Calculated properties

Q: What does r²SCAN give for CsSnI3 (space group R-3m)?
A: The length of lattice vector a is 8.798 angstrom, the cell length c is 10.77 angstrom, the theoretical density is 4.362 g/cc, the mean NN distance is 3.368 angstrom and the average bond length from Sn to its 6 closest atoms is 3.110 angstrom.

Task: estimate the GGA-PBEsol result for a (110) slab of Co1 Hf1 (with a thickness of about 9 Å).
Answer: length of lattice vector a 3.112 angstrom and unit-cell parameter b 4.401 angstrom

Q: What does r²SCAN give for scandium orthotantalate (ScTaO4) (space group No. 7)?
A: The length of lattice vector a is 5.038 angstrom, the unit-cell parameter b is 5.082 angstrom, the cell length c is 5.183 angstrom and the cell angle beta (conventional cell) is 99.04 degrees.

Q: What does GGA-PBEsol give for InAuS3 (space group Cc)?
A: The length of lattice vector a is 5.903 angstrom, the unit-cell parameter b is 12.62 angstrom, the cell length c is 6.412 angstrom, the theoretical density is 5.841 g/cc, the mean NN distance is 2.385 angstrom and the cell angle beta (conventional cell) is 103.8 degrees.

Q: What does LDA give for Cl substituting for S in Y4P2S3 (space group P-6m2) (1 in 9)?
A: The length of lattice vector a is 8.058 angstrom, the cell length c is 3.728 angstrom, the average distance from the dopant site to its 4 nearest neighbors is 2.668 angstrom and the relative change in volume per atom is -0.435 %.

Q: What does r²SCAN give for the point defect Zr_Ta in Mo1 Ta1 W1 (space group No. 107) (1 out of 9)?
A: The length of lattice vector a is 3.201 angstrom, the cell length c is 9.688 angstrom, the average distance from the dopant site to its 14 nearest neighbors is 2.993 angstrom and the relative change in volume per atom is 0.703 %.

Task: estimate the rev-vdW-DF2 result for Bi1 Ge1 Sb1 Te4 (space group No. 160).
Answer: length of lattice vector a 4.322 angstrom, cell length c 41.34 angstrom, theoretical density 6.808 g/cc, mean NN distance 3.023 angstrom and mean interlayer d-spacing 13.78 angstrom

Task: estimate the r²SCAN result for C1 Ge2 Si5 (space group No. 82).
Answer: length of lattice vector a 5.229 angstrom and cell length c 10.30 angstrom